Computed values

formula, system, functional, remark, "Ir 4f7/2 BE (vs. EF, one-point calibration to experiment) [eV]", binding energy offset of the iridium 4f7/2 photoemission peak from the substrate's own peak [eV], initial-state part of BE(Ir 4f7/2) − BE(substrate Ir 4f7/2) [eV], Ir 4f7/2 final-state shift vs. the substrate line [eV]
"Ir(111), with a quarter layer of O in fcc hollows (2×2)", "surface Ir atom (bonded to 9 Ir, and to N of the adsorbate; 1.1 Å below the adsorbate-free surface's top heavy atom) beside reacted SiH3(NMe2) (split into C2H7NSi (on Ir and O), H (on Ir) and OH (with O from the slab, with no bond to the surface)), coverage 0.98 per nm²", r²SCAN ΔSCF on r²SCAN+rVV10 geometries, "its lab check passed, but had no case like this; other products may be lower", 60.77, -0.04, -0.13, 0.09